{"compound": "Y2NiGe3", "space_group": "P6/mmm, #191", "system": "Zn substituting for Ni (Zn_Ni), substitution level 1/4", "method": "r²SCAN", "near-Fermi-level density of states (DOS, window half-width ≈ 0.4 eV) [states/eV per atom]": 0.346}
{"compound": "Ce3YRh4P4", "space_group": "C2", "method": "HSE06", "near-Fermi-level density of states (DOS, window half-width ≈ 0.4 eV) [states/eV per atom]": 0.557, "mixing enthalpy with respect to I41md YRhP and I41md CeRhP [meV/atom]": 1.844}